1. CuZnS₂ in Pmc2₁, #26, -0.75% strain applied along the [100] axis: PBE+D3 density of states within about 0.2 eV of the Fermi level 0.656 states/eV per atom
2. ScInAlGaO₆ in R3, #146, -2.25% biaxial strain parallel to (0001): PET-OMat-S+D3(BJ) (machine-learned potential) energy relative to the unstrained cell 14.12 meV/atom, mean in-plane stress, positive in tension -9.666 GPa